Computed values

pristine Cu(100), ordered monolayer of the phosphonic acid C10H6F17O3P (R-PO(OH)2 → RPO3* + H2, R = 1H,1H,2H,2H-perfluorodecyl) by optB88-vdW on rev-vdW-DF2 geometries (remark: this kind of calculation missed its lab check) → surface coverage that minimizes the energy per molecule (out of 2.25, 2.63 and 3.16) 3.16 molecules/nm²
bare wurtzite ZnO(10-10), ordered monolayer of the thiol C18H38S (R-SH → RS* + H*, R = octadecyl, H* on a surface anion) by optB88-vdW on rev-vdW-DF2 geometries (remark: this kind of calculation missed its lab check) → surface coverage that minimizes the energy per molecule (out of 2.98, 3.98 and 4.47) 2.98 molecules/nm²
bare Ru(0001), ordered monolayer of the carboxylic acid C12H24O3 (R-COOH → RCOO* + ½ H2, R = 11-hydroxyundecyl) by BEEF-vdW on rev-vdW-DF2 geometries (remark: this kind of calculation missed its lab check) → surface coverage that minimizes the energy per molecule (out of 3.97, 4.54 and 5.29) 5.29 molecules/nm²
pristine Co(0001), ordered monolayer of the thiol C8H18S (R-SH → RS* + ½ H2, R = octyl) by optB88-vdW on rev-vdW-DF2 geometries (remark: this kind of calculation missed its lab check) → surface coverage that minimizes the energy per molecule (out of 3.81, 4.76 and 5.44) 5.44 molecules/nm²
pristine W(110), ordered monolayer of the thiol C11H24S (R-SH → RS* + ½ H2, R = undecyl) by r2SCAN+rVV10 on rev-vdW-DF2 geometries (remark: this kind of calculation missed its lab check) → surface coverage that minimizes the energy per molecule (out of 3.54, 4.04 and 4.72) 3.54 molecules/nm²
clean monoclinic HfO2(001), ordered monolayer of the phosphonic acid C12H27O3P (R-PO(OH)2 → RPO3H* + H*, R = dodecyl, H* on a surface anion) by optB88-vdW on rev-vdW-DF2 geometries (remark: this kind of calculation missed its lab check; at one density or more, includes a rearrangement of the surface; at one density or more, protons moved, so the layer isn't quite the equation's product) → optimal packing density in terms of energy per molecule, comparing 2.53 and 3.79 2.53 molecules/nm²
unfunctionalized Cu2O(111), ordered monolayer of the phosphonic acid C2H7O3P (R-PO(OH)2 → RPO3H* + H*, R = ethyl, H* on a surface anion) by rev-vdW-DF2 (remark: this kind of calculation missed its lab check; a non-stoichiometric surface may be more stable; at one density or more, not every molecule is bonded to the surface; at one density or more, protons moved, so the layer isn't quite the equation's product; at one density or more, includes a rearrangement of the surface) → optimal packing density in terms of energy per molecule, comparing 3.23 and 4.84 3.23 molecules/nm²
β-Si3N4(0001) terminated with 6.0 OH nm⁻² and 6.0 NH nm⁻², ordered monolayer of the silanetriol C11H26O4Si (O-H* + R-Si(OH)3 → O-Si(OH)2R* + H2O, R = 11-hydroxyundecyl) by rev-vdW-DF2 (remark: this kind of calculation missed its lab check; the silanes aren't cross-linked) → optimal packing density in terms of energy per molecule, comparing 2 and 4 2.00 molecules/nm²
bare monoclinic WO3(001), ordered monolayer of the thiol C12H26S (R-SH → RS* + H*, R = dodecyl, H* on a surface anion) by rev-vdW-DF2 (remark: this kind of calculation missed its lab check; at one density or more, protons moved, so the layer isn't quite the equation's product) → optimal packing density in terms of energy per molecule, comparing 1.84 and 3.69 3.69 molecules/nm²
TiO2(101) (anatase, clean surface), ordered monolayer of the phosphonic acid C11H25O3P (R-PO(OH)2 → RPO3H* + H*, R = undecyl, H* on a surface anion) by BEEF-vdW on rev-vdW-DF2 geometries (remark: this kind of calculation missed its lab check; at one density or more, protons moved, so the layer isn't quite the equation's product) → surface coverage that minimizes the energy per molecule (out of 2.58, 3.45 and 5.17) 2.58 molecules/nm²
bare α-Al2O3(0001), ordered monolayer of the alcohol C12H26O (R-OH → RO* + H*, R = dodecyl, H* on a surface anion) by optB88-vdW on rev-vdW-DF2 geometries (remark: this kind of calculation missed its lab check) → surface coverage that minimizes the energy per molecule (out of 2.56, 3.41 and 5.11) 3.41 molecules/nm²
unfunctionalized TiN(100), ordered monolayer of the phosphonic acid C10H6F17O3P (R-PO(OH)2 → RPO3* + H2, R = 1H,1H,2H,2H-perfluorodecyl) by optB88-vdW on rev-vdW-DF2 geometries (remark: this kind of calculation missed its lab check) → surface coverage that minimizes the energy per molecule (out of 2.8, 3.2 and 3.74) 2.80 molecules/nm²
bare Mo(110), ordered monolayer of the thiol C4H10S (R-SH → RS* + ½ H2, R = butyl) by optB88-vdW on rev-vdW-DF2 geometries (remark: this kind of calculation missed its lab check) → surface coverage that minimizes the energy per molecule (out of 3.58, 4.09 and 4.77) 3.58 molecules/nm²
bare monoclinic ZrO2(-111), ordered monolayer of the sulfonic acid C18H38O3S (R-SO3H → RSO3* + H*, R = octadecyl, H* on a surface anion) by r2SCAN+rVV10 on rev-vdW-DF2 geometries (remark: this kind of calculation missed its lab check) → optimal packing density in terms of energy per molecule, comparing 2.25 and 4.51 2.25 molecules/nm²
pristine Au(111), ordered monolayer of the thiol C2H6S (R-SH → RS* + ½ H2, R = ethyl) by BEEF-vdW on rev-vdW-DF2 geometries (remark: this kind of calculation missed its lab check; without the metal adatoms that real thiolates bind; without the herringbone reconstruction) → surface coverage that minimizes the energy per molecule (out of 3.92, 4.58 and 5.49) 4.58 molecules/nm²
pristine Ag(111), ordered monolayer of the thiol C8H18S (R-SH → RS* + ½ H2, R = octyl) by optB88-vdW on rev-vdW-DF2 geometries (remark: this kind of calculation missed its lab check; without the metal adatoms that real thiolates bind) → surface coverage that minimizes the energy per molecule (out of 3.97, 4.63 and 5.56) 4.63 molecules/nm²
unfunctionalized AlN(10-10), ordered monolayer of the thiol C12H26S (R-SH → RS* + H*, R = dodecyl, H* on a surface anion) by BEEF-vdW on rev-vdW-DF2 geometries (remark: this kind of calculation missed its lab check) → surface coverage that minimizes the energy per molecule (out of 2.59, 3.24 and 4.32) 3.24 molecules/nm²